First-principles data

TASK predicts that a regular Sn-Al bond near the interface of amorphous Al2O3 on SnO(001) (0.7 Å into the SnO from interface 1) (remark: one site in one model; shallow levels aren't counted) has a stable charge across the gap of SnO of 0.00 e.